Calculated properties

DFT-r2SCAN predicts that CsSb(PO4)2 in R-3 has an electron effective mass of 1.20 m_e.

DFT-r2SCAN gives Sr2Pt4AlSi3 in No. 115 a mean Bader charge (Sr) of 1.40 e, a mean Bader charge (Pt) of -1.70 e, a mean Bader charge (Al) of 1.89 e and a mean Bader charge (Si) of 0.70 e.